{"compound": "chemisorbed O on 1 ML Pd/Ru(0001) after dosing 30 L of O2 at 400 K", "method": "kinetic Monte Carlo on the mean of r2SCAN and BEEF-vdW", "oxygen coverage [ML]": 0.00}
{"compound": "chemisorbed oxygen on Ru(0001) dosed at 350 K with 3 L of O2", "method": "kinetic Monte Carlo on r2SCAN (VASP)", "oxygen coverage [ML]": 0.09}
{"compound": "chemisorbed oxygen on Ni(111) dosed at 300 K with 10 L of O2", "method": "kinetic Monte Carlo on the mean of r2SCAN and BEEF-vdW", "remark": "a bulk oxide is more stable", "oxygen coverage [ML]": 0.40}
{"compound": "chemisorbed oxygen on Ir(111) dosed at 200 K with 30 L of O2", "method": "kinetic Monte Carlo on PET-MAD (a learned potential)", "oxygen coverage [ML]": 0.70}
{"compound": "O/Rh(111) (ε = -2%, 10 L O2 dosed at 450 K)", "method": "kinetic Monte Carlo on BEEF-vdW (VASP)", "oxygen coverage [ML]": 0.38}
{"compound": "chemisorbed oxygen on Ti(0001) dosed at 350 K with 100 L of O2", "method": "kinetic Monte Carlo on BEEF-vdW (VASP)", "oxygen coverage [ML]": 1}
{"compound": "oxygen on a monolayer of Pd on Pt(111), after 30 L of O2 at 200 K", "method": "kinetic Monte Carlo on r2SCAN (VASP)", "oxygen coverage [ML]": 0.21}
{"compound": "chemisorbed O on 1 ML Pt/Ru(0001) after dosing 30 L of O2 at 200 K", "method": "kinetic Monte Carlo on r2SCAN (VASP)", "oxygen coverage [ML]": 0.00}
{"compound": "chemisorbed oxygen on W(110) dosed at 600 K with 300 L of O2", "method": "kinetic Monte Carlo on BEEF-vdW (Quantum ESPRESSO, hop ceiling: 3)", "oxygen coverage [ML]": 1}
{"compound": "chemisorbed oxygen on Zr(0001) dosed at 450 K with 4.33 L of O2", "method": "kinetic Monte Carlo on BEEF-vdW (VASP)", "oxygen coverage [ML]": 0.52}
{"compound": "chemisorbed O on 1 ML Rh/Pt(111) after dosing 3 L of O2 at 350 K", "method": "kinetic Monte Carlo on BEEF-vdW (VASP)", "oxygen coverage [ML]": 0.45}
{"compound": "chemisorbed O on 1 ML Pd/Au(111) after dosing 1 L of O2 at 700 K", "method": "kinetic Monte Carlo on BEEF-vdW (VASP)", "oxygen coverage [ML]": 0.00}